- periodic stack of TiO$_2$ and SnO$_2$ (100) layers sharing one rutile lattice, P2 structure, 3/3 cation layers per period, no external stress, axes as in undistorted rutile: r²SCAN+rVV10 (remark: not checked against measurements; undoped rutile TiO2 comes out much too soft) mean Ti polar displacement ⟨u$_a$⟩ 0.000 Å, mean Ti polar displacement ⟨u$_b$⟩ 0.000 Å, c component of the average Ti polar displacement 0.152 Å
- TiO$_2$ (anatase, 16 f.u.) with Mg on 1 of the Ti sites and 2 H in interstitial positions, space group P1, fully optimized lattice, most stable atomic arrangement found, axes referred to ideal anatase with a ≤ b: LDA (remark: not checked against measurements; includes local shifts around the defects) mean Ti polar displacement ⟨u$_a$⟩ 0.015 Å, mean Ti polar displacement ⟨u$_b$⟩ 0.003 Å, c component of the average Ti polar displacement 0.002 Å, polarization estimated from nominal ionic charges 2.0 μC/cm²
- rutile TiO$_2$ with 2 La_Ti and 1 V_O per 8-f.u. cell, (001) film, +2% biaxial misfit strain, most stable of the configurations tested, P1 phase, ideal rutile frame with a ≤ b: r²SCAN+rVV10 (remark: not checked against measurements; the rutile cell is partly reconstructed; undoped rutile TiO2 comes out much too soft; includes local shifts around the defects) mean Ti polar displacement ⟨u$_a$⟩ 0.033 Å, mean Ti polar displacement ⟨u$_b$⟩ 0.036 Å, c component of the average Ti polar displacement 0.036 Å, polarization estimated from nominal ionic charges 6.5 μC/cm²
- rutile TiO2 with 2 Al for Ti and 1 O vacancy in 16 formula units, lowest arrangement found, (110) film at +1% biaxial strain, space group Cm, the ideal rutile cell's axes a ≤ b: LDA (remark: not checked against measurements; the rutile cell can't hold a distortion that may lower it; for one orientation of the dopants; undoped rutile TiO2 comes out much too soft; includes local shifts around the defects) mean Ti polar displacement ⟨u$_a$⟩ 0.035 Å, mean Ti polar displacement ⟨u$_b$⟩ 0.035 Å, c component of the average Ti polar displacement 0.034 Å
- rutile TiO2 with 2 Er for Ti and 1 O vacancy in 12 formula units, lowest arrangement found, stress-free, space group Pm, the ideal rutile cell's axes a ≤ b: PBEsol (remark: not checked against measurements; the rutile cell can't hold a distortion that may lower it; functionals disagree on whether it's polar; its symmetry isn't settled; undoped rutile TiO2 comes out much too soft; includes local shifts around the defects) mean Ti polar displacement ⟨u$_a$⟩ 0.044 Å, mean Ti polar displacement ⟨u$_b$⟩ 0.044 Å, c component of the average Ti polar displacement 0.023 Å
- rutile TiO$_2$, (110) film strained 25% of the way to the lattice of SnO2, space group Ima2, the ideal rutile cell's axes a ≤ b: LDA (remark: not checked against measurements; functionals disagree on whether it's polar; its symmetry isn't settled; undoped rutile TiO2 comes out much too soft) mean Ti polar displacement ⟨u$_a$⟩ 0.000 Å, mean Ti polar displacement ⟨u$_b$⟩ 0.000 Å, c component of the average Ti polar displacement 0.038 Å
- rutile TiO2, (110) film strained 50% of the way to the lattice of RuO2, space group Cmm2, the ideal rutile cell's axes a ≤ b: PBEsol (remark: not checked against measurements; functionals disagree on how polar it is; undoped rutile TiO2 comes out much too soft) mean Ti polar displacement ⟨u$_a$⟩ 0.000 Å, mean Ti polar displacement ⟨u$_b$⟩ 0.000 Å, c component of the average Ti polar displacement 0.106 Å
- 4-formula-unit SrTiO$_3$ perovskite supercell with 1 Ba substituted for Sr, (001) film clamped to the lattice of LaNiO3, space group Cmm2, pseudocubic axes a ≤ b: r²SCAN+rVV10 (remark: not checked against measurements; for one orientation of the dopants; omits the quantum motion that keeps real SrTiO3 non-polar; includes local shifts around the defects) mean Ti polar displacement ⟨u$_a$⟩ 0.000 Å, mean Ti polar displacement ⟨u$_b$⟩ 0.000 Å, c component of the average Ti polar displacement 0.185 Å
- rutile TiO2 with 2 Ga for Ti and 1 O vacancy in 8 formula units, lowest arrangement found, (101) film clamped to the lattice of SnO2, space group P1, the ideal rutile cell's axes: r²SCAN+rVV10 (remark: not checked against measurements; for one orientation of the dopants; undoped rutile TiO2 comes out much too soft; includes local shifts around the defects) mean Ti polar displacement ⟨u$_a$⟩ 0.132 Å, mean Ti polar displacement ⟨u$_b$⟩ 0.075 Å, c component of the average Ti polar displacement 0.086 Å
- TiO$_2$ (anatase, 8 f.u. cell, 4 Hf in place of Ti), single SQS, zero stress, space group P21, ideal anatase axes with a ≤ b: r²SCAN+rVV10 (remark: not checked against measurements; includes local shifts around the defects) mean Ti polar displacement ⟨u$_a$⟩ 0.029 Å, mean Ti polar displacement ⟨u$_b$⟩ 0.029 Å, c component of the average Ti polar displacement 0.000 Å
- perovskite-structured CaTiO$_3$, (001) film clamped to the lattice of SrRuO3, space group Pmn21, pseudocubic axes a ≤ b: r²SCAN+rVV10 (remark: not checked against measurements) mean Ti polar displacement ⟨u$_a$⟩ 0.114 Å, mean Ti polar displacement ⟨u$_b$⟩ 0.114 Å, c component of the average Ti polar displacement 0.000 Å
- perovskite-structured BaTiO$_3$, (001)-oriented film under +2% biaxial strain, Amm2 phase, pseudocubic axes with a ≤ b: LDA (remark: not checked against measurements) mean Ti polar displacement ⟨u$_a$⟩ 0.137 Å, mean Ti polar displacement ⟨u$_b$⟩ 0.137 Å, c component of the average Ti polar displacement 0.000 Å
- SrTiO$_3$ (perovskite, 8 f.u.) with Ti-for-Sr substitution (×1) and Sr vacancy (×1), stress-free P1 cell, most stable ordering found, pseudocubic frame with a ≤ b ≤ c: PBEsol (remark: not checked against measurements; functionals give different space groups; omits the quantum motion that keeps real SrTiO3 non-polar; includes local shifts around the defects) mean Ti polar displacement ⟨u$_a$⟩ 0.011 Å, mean Ti polar displacement ⟨u$_b$⟩ 0.073 Å, c component of the average Ti polar displacement 0.308 Å
- (La, Sc) co-doped Ruddlesden-Popper Sr$_3$Ti$_2$O$_7$ (1 La on Sr sites and 1 Sc on Ti sites per 2 formula units), lowest arrangement found, stress-free, space group P1, the ideal Ruddlesden-Popper cell's axes a ≤ b: LDA (remark: not checked against measurements; includes local shifts around the defects) mean Ti polar displacement ⟨u$_a$⟩ 0.008 Å, mean Ti polar displacement ⟨u$_b$⟩ 0.033 Å, c component of the average Ti polar displacement 0.077 Å
- rutile TiO$_2$ with 2 Ga_Ti and 1 V_O per 24-f.u. cell, lowest arrangement found, stress-free, space group Amm2, the ideal rutile cell's axes a ≤ b: r²SCAN+rVV10 (remark: not checked against measurements; undoped rutile TiO2 comes out much too soft; includes local shifts around the defects) mean Ti polar displacement ⟨u$_a$⟩ 0.014 Å, mean Ti polar displacement ⟨u$_b$⟩ 0.014 Å, c component of the average Ti polar displacement 0.000 Å, polarization estimated from nominal ionic charges 0.8 μC/cm²
- (Er, H) co-doped rutile TiO$_2$ (1 Ti-site Er and 1 interstitial H in 8 f.u.), lowest-energy configuration found, relaxed to zero stress, space group P1, parent rutile axes with a ≤ b: PBEsol (remark: not checked against measurements; undoped rutile TiO2 comes out much too soft; includes local shifts around the defects) mean Ti polar displacement ⟨u$_a$⟩ 0.080 Å, mean Ti polar displacement ⟨u$_b$⟩ 0.047 Å, c component of the average Ti polar displacement 0.014 Å